DFT results

PBEsol on HSE06 geometries gives a complex of N on the O site and a H interstitial in monoclinic HfO2 in P21/c (charge +1, spin 1/2, on the O site with 3 Hf at a mean 2.08 Å, about C1 symmetry, nucleus: Hf with 6 O at 2.03 to 2.21 Å and 1 N at 2.50 Å, 2.5 Å from the atom with the most spin) (remark: this charge is never the stable one; the isotropic part lacks core polarization) an isotropic hyperfine coupling constant of ¹⁷⁷Hf of 3.74 MHz and a dipolar ¹⁷⁷Hf hyperfine coupling constant T (A∥ = a_iso + 2T) of 5.47 MHz.